DFT results

When a S_i⁰ center in W3TaS7Te (#156) (36-atom cell, from the pure elements) is calculated with LDA (remark: doubtful: it includes the strain energy of another functional's geometry), the defect formation energy is -0.6 eV.

When the (100) ReCs2FBr5 surface (#107) (7.5 Å film) is calculated with HISS (remark: not the ground state), the highest spin moment of any atom is 1.729 μ_B.

We ran LDA on the (0001) Cu3YMg3 surface (#176) (4.4 Å film) and found that its E_vac − EF is 3.7 eV.

We ran PBEsol on a (001) film of ZrWSi (about 8 Å thick (on the ordered crystal's own axes), with Ti for the outermost Zr) and found that its average nearest-neighbor distance is 2.563 angstrom, its separation of the outermost nuclei along the surface normal is 6.347 angstrom and its distance from a substituted site to the nearest host atom in the film is 2.612 angstrom.

When a neutral Pt vacancy (site 1 of 5) in FePt12In3 (P4/mmm) (32-atom cell, from the pure elements) is calculated with r2SCAN+rVV10, the defect formation energy is 1.8 eV.

We ran HSE06 on the (110) BiCa2As surface (#123) (5.0 Å film) (remark: doubtful) and found that its mean density of states in a window of roughly ±0.2 eV centred on EF is 0.249 states/eV per atom.

We ran HSE06 on Pb substituting for Sr (site 2 of 2) in Sr5Cu2O8 (I4/mmm) (1 in 15) and found that its calculated largest spacing between adjacent energy levels near the Fermi level is 1.473 eV and its calculated HOMO-LUMO energy gap ΔEHL is 1.473 eV.

When the (110) GaCoFeSi surface (#216) (7.9 Å film) is calculated with LDA, the E_vac − EF is 5.1 eV.